Calculated properties

MACE-MPA-0 (machine-learned potential) predicts that ordered BeTe₀.₂₅Se₀.₇₅ (Amm2) has a V/N of 19.9 Å3/atom.